Compound & Space group & Functional & Result \\
\hline
Ca$_{4}$GeAs & P4/mmm & PET-OMat-S (machine-learned potential) & shear modulus (Hill average) 24.74 GPa; Young's modulus (Hill average) 60.59 GPa; elastic constant C11 68.41 GPa; elastic constant C12 30.83 GPa; elastic constant C13 11.00 GPa; elastic constant C33 87.62 GPa \\
Al$_{2}$ScN$_{3}$ & I$\bar{4}$m2 & SevenNet-0 (machine-learned potential) & shear modulus (Hill average) 69.19 GPa; Young's modulus (Hill average) 184.6 GPa; elastic constant C11 315.6 GPa; elastic constant C12 79.40 GPa; elastic constant C13 160.4 GPa; elastic constant C33 239.2 GPa \\
HfSiGe$_{2}$O$_{8}$ & Cmmm & PET-MAD-S 1.6 (machine-learned potential) & shear modulus (Hill average) 142.3 GPa; Young's modulus (Hill average) 357.1 GPa; Poisson's ratio (Hill average) 0.255; longitudinal speed of sound in a polycrystal 7.946 km/s; transverse speed of sound in a polycrystal 4.558 km/s; elastic Debye temperature 706.9 K \\
Cd$_{3}$BeTe$_{3}$S & Cm & PET-OMat-S (machine-learned potential) & shear modulus (Hill average) 18.55 GPa; Young's modulus (Hill average) 48.66 GPa; Poisson's ratio (Hill average) 0.312; longitudinal speed of sound in a polycrystal 3.566 km/s; transverse speed of sound in a polycrystal 1.865 km/s; elastic Debye temperature 200.8 K \\